DFT results

r2SCAN+SOC gives the orthorhombic Au₅Ag₆Ga (001) surface (space group Immm, #71) (d_slab = 11.9 Å) (remark: doubtful: it includes the strain energy of another functional's geometry) a γ_surf of 1.04 J/m^2.
MACE-MPA-0 (machine-learned potential) gives the (11-20) surface of CaZnGe (space group P-6m2) (6.3 Å film) a γ_surf of 0.95 J/m^2.
r2SCAN gives the (100) surface of FePdNi3 (space group P-1) (8.2 Å film) a γ_surf of 2.19 J/m^2.
vdW-DF2 gives the monoclinic La₂Ti₂O₇ (110) surface (space group C2/m, #12) (d_slab = 11.6 Å) (remark: doubtful: it includes the strain energy of another functional's geometry) a γ_surf of 0.80 J/m^2.
EAM (force field) gives the (11-20) surface of Pt2AuCu (space group R-3m) (12.4 Å film) a γ_surf of 1.92 J/m^2.
PET-OMat-S (machine-learned potential) predicts that the tetragonal CrPd₈ (100) surface (space group I4/mmm, #139) (d_slab = 8.2 Å) (remark: not the ground state) has a γ_surf of 1.67 J/m^2.
PBEsol predicts that the tetragonal Ga₂GeSe (110) surface (space group I-42d, #122) (d_slab = 6.1 Å) has a γ_surf of 0.63 J/m^2.
HSE06 predicts that the orthorhombic Ag₂ClBr (010) surface (space group Fmm2, #42) (d_slab = 11.8 Å) has a γ_surf of 0.07 J/m^2.
r2SCAN+SOC gives the tetragonal YOs₂Si₂ (100) surface (space group I4/mmm, #139) (d_slab = 8.2 Å) (remark: doubtful: it includes the strain energy of another functional's geometry) a γ_surf of 2.58 J/m^2.
PET-OMat-S (machine-learned potential) predicts that the triclinic CuV₂O₆ (110) surface (space group P-1, #2) (d_slab = 12.8 Å) has a γ_surf of 0.63 J/m^2.
HSE06 predicts that the orthorhombic LaNbO₄ (010) surface (space group Cmc2₁, #36) (d_slab = 14.6 Å) has a γ_surf of 0.67 J/m^2.
HISS predicts that the monoclinic Y₄AlCl₅ (010) surface (space group C2/m, #12) (d_slab = 3.7 Å) (remark: doubtful: it includes the strain energy of another functional's geometry) has a γ_surf of 0.53 J/m^2.
LDA predicts that the rhombohedral AgTlO₂ (11-20) surface (space group R-3m, #166) (d_slab = 8.6 Å) has a γ_surf of 0.73 J/m^2.
PBEsol gives the monoclinic CoPdAu₂Sn₄ (010) surface (space group C2/m, #12) (d_slab = 10.3 Å) a γ_surf of 1.07 J/m^2.
HSE06 predicts that the trigonal TiNi₂Si₆ (10-10) surface (space group P-3m1, #164) (d_slab = 9.6 Å) (remark: doubtful: it includes the strain energy of another functional's geometry) has a γ_surf of 1.53 J/m^2.
AM05 predicts that the cubic Pd₂P (111) surface (space group Fm-3m, #225) (d_slab = 19.6 Å) (remark: doubtful: it includes the strain energy of another functional's geometry) has a γ_surf of 0.92 J/m^2.
optPBE-vdW predicts that the tetragonal PdNi₄Cu₄ (001) surface (space group I4/mmm, #139) (d_slab = 5.3 Å) (remark: doubtful: it includes the strain energy of another functional's geometry) has a γ_surf of 1.88 J/m^2.
r2SCAN predicts that the tetragonal La₂Ni₂Ga (100) surface (space group P4/mbm, #127) (d_slab = 7.2 Å) has a γ_surf of 1.14 J/m^2.
r2SCAN gives the tetragonal Rb₄IrO₄ (100) surface (space group I4/m, #87) (d_slab = 4.1 Å) (remark: not the ground state) a γ_surf of 0.46 J/m^2.
LDA predicts that the (110) surface of Cs4TlCl5 (space group I4) (15.1 Å film) (remark: doubtful: it includes the strain energy of another functional's geometry) has a γ_surf of 0.20 J/m^2.
SevenNet-l3i5 (machine-learned potential) gives the (11-20) surface of CaTlSbCl6 (space group P312) (3.5 Å film) a γ_surf of 0.16 J/m^2.
r2SCAN predicts that the (001) surface of Sr3MgIn (space group Cmcm) (11.5 Å film) has a γ_surf of 0.50 J/m^2.
TM gives the tetragonal PdCu₂ (001) surface (space group I4/mmm, #139) (d_slab = 4.5 Å) (remark: doubtful: it includes the strain energy of another functional's geometry) a γ_surf of 2.19 J/m^2.
optB88-vdW gives the tetragonal BaScAs (101) surface (space group P4/nmm, #129) (d_slab = 7.9 Å) (remark: doubtful: it includes the strain energy of another functional's geometry) a γ_surf of 0.87 J/m^2.
PET-OMAD-S (machine-learned potential) predicts that the orthorhombic Ta₂NbWRu₂ (100) surface (space group Cmmm, #65) (d_slab = 4.4 Å) has a γ_surf of 2.50 J/m^2.
HSE06 predicts that the hexagonal Mg₆AuBi₂ (10-10) surface (space group P-62m, #189) (d_slab = 13.2 Å) (remark: doubtful: it includes the strain energy of another functional's geometry) has a γ_surf of 0.44 J/m^2.
PET-OMAD-S (machine-learned potential) predicts that the (001) surface of Ta6WMo5 (space group Immm) (13.5 Å film) has a γ_surf of 2.90 J/m^2.
PET-OMat-S (machine-learned potential) predicts that the (100) surface of In4AlP4Sb (space group I-4m2) (6.3 Å film) has a γ_surf of 0.56 J/m^2.
BEEF-vdW gives the (100) surface of Pd3In2As (space group Cmc21) (17.4 Å film) (remark: doubtful: it includes the strain energy of another functional's geometry) a γ_surf of 0.81 J/m^2.
PBEsol predicts that the monoclinic RuNiGeSi (100) surface (space group P2₁, #4) (d_slab = 13.9 Å) has a γ_surf of 2.26 J/m^2.
HISS+SOC predicts that the orthorhombic Bi₂Se₂Te (100) surface (space group Immm, #71) (d_slab = 10.6 Å) (remark: doubtful: it includes the strain energy of another functional's geometry) has a γ_surf of 0.30 J/m^2.
MS1 predicts that the tetragonal TiCrN (100) surface (space group P4/nmm, #129) (d_slab = 4.4 Å) (remark: doubtful: it includes the strain energy of another functional's geometry) has a γ_surf of 2.90 J/m^2.